{"formula": "hydroxylated α-cristobalite SiO₂(101) (single silanols, 4.9 OH/nm²)", "case": "N atom (in C4H11NSi; bonded to 2 C and Si; accepting an H bond from O) of the adsorbed product of the step O-SiH2(NEt2)* + H → O-SiH(NEt2)* + H2 (earlier: SiH2(NEt2)2 binds at O-H and loses NEt2 as HNEt2), adsorbate coverage of 0.61 per nm²", "xc": "HSE06 ΔSCF on r²SCAN+rVV10 geometries", "remark": "not checked against measurements; the product may have lower forms", "core-level N 1s binding-energy shift (relative to N bonded to 2 C and Si in gaseous SiH2(NEt2)2) [eV]": 0.84}
{"formula": "hydroxylated hexagonal La2O3(0001), with 10.0 OH per nm²", "case": "reaction O-H* + Ta(NtBu)(NEt2)3 → O-Ta(NtBu)(NEt2)2* + HNEt2 (first ligand exchange), 1.20 nm² cell", "xc": "RPBE//r²SCAN+rVV10", "remark": "r2SCAN+rVV10 missed its lab check on barriers; crowded by its periodic images", "ΔE‡ (from the adsorbed state) [eV]": 0.30, "ETS − E(separated reactants) [eV]": 2.32, "Eb,rev referenced to the adsorbed products [eV]": 0.43}
{"formula": "decomposition of adsorbed Ni(CO)₄ to adsorbed Ni(CO)₃ and adsorbed CO on Ni/Si-terminated NiSi(111)", "xc": "optB88-vdW//rev-vdW-DF2", "remark": "the same calculation in rev-vdW-DF2 missed its lab check", "reaction barrier measured from the adsorbed reactant [eV]": 0.26, "transition-state energy relative to the gas-phase reactant [eV]": -0.82}
{"formula": "In₂O₃ (amorphous)", "case": "O atom (bonded to 4 In; 3.69 Å from the defect) at an O vacancy holding two H (charge +2; as one H on metal and a hydroxyl; the missing O was bonded to 4 In; nearest metals In at 1.9 Å, In at 2.2 Å, In at 2.3 Å, In at 2.5 Å and In at 3.7 Å)", "xc": "HSE06 on r²SCAN geometries", "remark": "such values missed their lab check; a learned potential made the glass", "¹⁷O quadrupole coupling constant (C_Q) [MHz]": 2.54}
{"formula": "a-InGaO (In:Ga = 1:5)", "case": "O atom (bonded to 1 In and 2 Ga; 3.58 Å from the defect) at an O vacancy holding one H (charge +1; as H on metal; the missing O was bonded to 3 Ga; nearest metals Ga at 1.9 Å, Ga at 2.1 Å, Ga at 2.3 Å, In at 3.0 Å and Ga at 3.4 Å)", "xc": "HSE06 on r²SCAN geometries", "remark": "such values missed their lab check; a learned potential made the glass", "¹⁷O quadrupole coupling constant (C_Q) [MHz]": 4.97}
{"formula": "bare Ru(0001)", "case": "reaction Hf(NEtMe)4 → Hf(NEtMe)3* + NEtMe* (Hf(NEtMe)4 = tetrakis(ethylmethylamido)hafnium) at a full inhibitor layer of aniline (bound by aniline → C6H6N* + ½ H2; 1.9 per nm²), 1.57 nm² cell", "xc": "optB88-vdW//r²SCAN+rVV10", "remark": "not checked against measurements", "energy of the transition state with respect to the separated reactants [eV]": 0.51, "barrier height measured from the adsorbed state [eV]": 1.87, "ETS(inhibited) − ETS(uninhibited), each at its best site [eV]": 2.82, "adsorbed-product state energy with respect to the isolated reactants [eV]": -0.98}
{"formula": "bare TiN (100) substrate", "case": "F atom (in F5Mo; bonded to Mo) of the adsorbed product of the step MoF6 → MoF5* + F*, adsorbate coverage of 0.86 per nm²", "xc": "r²SCAN ΔSCF on r²SCAN+rVV10 geometries", "remark": "not checked against measurements; the program warned about the relaxation's electronic state; may be in another magnetic state; the product may have lower forms", "initial-state component of the F 1s binding energy shift with respect to F bound to Mo in gaseous MoF₆, vacuum-referenced by adding the adsorbate-free surface's work function [eV]": -4.39}
{"formula": "cleavage of hydrogen from surface-bound HCN, with CN and H both staying adsorbed, on tetragonal WSi₂(112) terminated by silicon", "xc": "optB88-vdW//rev-vdW-DF2", "remark": "the same calculation in rev-vdW-DF2 missed its lab check; the surface itself rearranges", "reaction barrier measured from the adsorbed reactant [eV]": 1.33}
{"formula": "a shorted capacitor of tetragonal (P4mm) BaTiO3 (001) between V(001) electrodes", "case": "17 cation planes thick, ending in TiO2, bcc V strained to fit the film, abrupt single-domain model, at the interface that the polarization points toward", "xc": "r²SCAN+rVV10", "remark": "not checked against measurements; the electrode is strained by up to 5.9%", "interfacial Ba–V contact density (Ba in the film, V in the electrode) [per nm²]": 25.4, "minimum Ba(film)–V(electrode) interatomic distance d_min [Å]": 4.41, "mean separation of film Ba and electrode V atoms in contact across the interface [Å]": 4.41}
{"formula": "single Ag adatom at a triangular-microfacet step edge (B step) on the (111) face of Cu", "xc": "transition-state theory on r²SCAN+rVV10", "remark": "this method missed its lab check on barriers", "hopping rate per path for step descent at 25 °C [s⁻¹]": 34000, "hopping rate per path for step descent at 100 °C [s⁻¹]": 1.1e+06, "hopping rate per path for step descent at 250 °C [s⁻¹]": 6.2e+07, "hopping rate per path for step descent at 400 °C [s⁻¹]": 5.7e+08}
{"formula": "CH₂C(C)NCHC + O → CHC(C)NCHC + OH reaction with all species adsorbed on Ni(111)", "xc": "rev-vdW-DF2", "remark": "this method missed its lab check", "barrier height from the separately adsorbed reactants [eV]": 1.32}
{"formula": "polar orthorhombic (Pca21) HfO2 with Al on 6.25% of the cation sites and Ta on 6.25% of the cation sites", "case": "(001) film at 0% biaxial strain, one quasi-random Hf28Al2Ta2O64 cell", "xc": "r²SCAN+rVV10", "volume/cation [Å³]": 32.71, "average polar distortion amplitude per anion, measured from the fluorite positions [Å]": 0.257, "σin-plane, mean (+ tensile, − compressive) [GPa]": 0.0}
{"formula": "aqueous Ge–H oxidation of Ge, modeled by the cluster GeH(GeH₃)₂-H, with ClO⁻ as the oxidizing agent", "case": "oxidation by a one-step mechanism, 1 mol dm⁻³ etchant, 3 explicit water molecules added", "xc": "PBE0-D3(BJ)/SMD//B3LYP-D4", "remark": "this method missed its lab check", "relative Gibbs energy of the pre-reactive complex (25 °C, separated reactants as zero) [kJ mol⁻¹]": 30.2, "Gibbs energy of the transition state relative to the separated reactants (Ge-O forms, H-O forms, Ge-H breaks and O-Cl breaks, 25 °C) [kJ/mol]": 101.3, "ΔG of the product complex vs. separated reactants (25 °C) [kJ mol⁻¹]": -311.2}
{"formula": "amorphous InGaZnO_x (In/Ga/Zn molar ratio 4/2/3)", "case": "O atom (bonded to 1 In, 1 Ga and 2 Zn; to 1 Ga and 2 Zn without the defect; 3.51 Å from the defect) at an O vacancy holding two H (charge +2; as one H on metal and a hydroxyl; the missing O was bonded to 3 In; nearest metals In at 2.1 Å, In at 2.5 Å, Zn at 2.8 Å, In at 2.9 Å and Zn at 3.4 Å)", "xc": "HSE06 on r²SCAN geometries", "remark": "such values missed their lab check; a learned potential made the glass", "¹⁷O quadrupole coupling constant (C_Q) [MHz]": -3.02}
{"formula": "Σ39 (752)[-111] symmetric tilt grain boundary in fcc Al", "xc": "RPBE", "remark": "the same calculation in r2SCAN missed its lab check", "grain-boundary energy, γGB [J/m2]": 0.486}
{"formula": "a-InGaO (In:Ga = 2:1)", "case": "In atom (neighbours O at 2.05, 2.17, 2.19, 2.21 and 2.37 Å; H at 1.89 Å; nearest metal Ga at 3.11 Å; 1.89 Å from the defect) at an O vacancy holding two H (charge +2; as one H on metal and a hydroxyl; the missing O was bonded to 3 In and 1 Ga; nearest metals In at 2.1 Å, Ga at 2.1 Å, In at 2.4 Å, In at 2.6 Å and In at 3.3 Å)", "xc": "HSE06 ΔSCF on r²SCAN geometries", "remark": "not checked against measurements; a learned potential made the glass; without the cell's charged background, about 0.2 eV higher per unit of positive charge", "In 3d core-level shift (CLS) from the mean In binding energy in the pristine film [eV]": 0.14}
{"formula": "gas-phase dissociation Ti(NH2)2(NMe2)⁻ → Ti(NH2)2 + NMe2⁻", "xc": "ωB97M-V//ωB97X-D3(BJ)", "remark": "not checked against measurements; a ground state's spin is unsure; spin-contaminated; the ion is at best metastable", "0 K dissociation energy [eV]": 3.00}
{"formula": "the reaction CoCl2* + SiCl3* → CoCl* + SiCl4* on Co/Si-terminated CoSi(100)", "xc": "rev-vdW-DF2", "transition-state Co–Cl bond length for the bond being broken [Å]": 3.12, "r(Cl···Si) of the newly forming bond in the transition structure [Å]": 2.57, "magnitude of the imaginary frequency at the transition state in the rigid-slab approximation [cm⁻¹]": 37, "transition-state net Bader charge of the adsorbate [e]": -1.11, "ZPE(TS) − ZPE(reactant state) [eV]": -0.02}
{"formula": "Sb substituting for one Si atom at a depth of 6.1 Å in Si-terminated CoSi₂(111)", "xc": "BEEF-vdW on rescaled rev-vdW-DF2 geometries", "remark": "the same calculation in rev-vdW-DF2 missed its lab check on pure metals; the thin clean slab is slightly more stable with its upper planes slid", "substitutional impurity formation energy (μ_Sb set by gaseous SbH₃ minus 3/2 H₂, μ_Si by bulk solid Si) [eV]": 0.39}
{"formula": "Al/Ni-terminated NiAl(110) with adsorbed AlHCl₂", "xc": "detailed balance with unit sticking on rev-vdW-DF2", "remark": "this method missed its lab check on binding energies", "log10 of the rate constant for desorption in s⁻¹ at 200 °C": -3.0, "log10 of the rate constant for desorption in s⁻¹ at 300 °C": 0.4, "log10 of the rate constant for desorption in s⁻¹ at 400 °C": 2.8}
{"formula": "monocation [Pb(OH)(H₂O)₄]⁺ in water solution", "case": "roughly square pyramidal, singlet", "xc": "B3LYP-D4/C-PCM with no outer waters", "bond distance between lead and the hydroxyl oxygen [Å]": 2.225, "shortest Pb–OH2 bond length [Å]": 2.615, "max. lead–water bond length r(Pb–Ow) [Å]": 2.786}
{"formula": "molybdenum mononitride", "sg": "Pnma", "case": "vacancy-mediated migration of titanium, Mo-site substitution plus Mo vacancy, b < c < a cell convention", "xc": "RPBE on r²SCAN geometries", "remark": "not checked against measurements; the perfect host can distort, which makes this less sure", "solute–vacancy binding energy (positive = attractive) [eV]": 0.14}
{"formula": "low-density amorphous InGaZnO₄ (4.75 g/cm³)", "case": "O atom (bonded to 2 In, 1 Ga and 1 Zn; 2.83 Å from the defect) at interstitial H (charge +1; as a hydroxyl; nearest metals Zn at 2.5 Å, In at 2.6 Å, Ga at 2.6 Å, Zn at 2.6 Å and Zn at 2.8 Å)", "xc": "r2SCAN", "remark": "not checked against measurements; a learned potential made the glass; includes a lasting rearrangement of the glass; without the cell's charged background, about 0.2 eV higher per unit of positive charge; with the core hole its sign may differ", "initial-state chemical shift of the O 1s binding energy from its mean in the defect-free film [eV]": 0.45, "O 1s binding energy shift without final-state effects, relative to the same atom in the absence of the defect [eV]": -0.41}
{"formula": "otherwise H-saturated Si(110) surface", "case": "gain peak (mostly the Si-H stretch of SiH bonded to three Si) in the infrared difference spectrum (after less before, reacting groups only, field normal to the surface, 20 cm-1 line width) of the step SiH2Cl2(g) → SiHCl2* + H* (at two bonded surface atoms (bare Ge and bare Ge)), A_cell = 1.3 nm²", "xc": "r²SCAN+rVV10", "remark": "not checked against measurements; this method's intensities are noisy on Si and Ge, and weak ones by twofold or more; the product may have lower forms", "IR band strength gained per cell, quoted for a single line with the same peak height [km/mol]": 11}